DFT results

PET-OMAD-S (machine-learned potential) gives Al₂Ga₂InBAs₆ (No. 8) a bulk elastic modulus of 69 GPa. PBEsol predicts that Al₂In₃Ti₃ (No. 189) has a bulk elastic modulus of 100 GPa.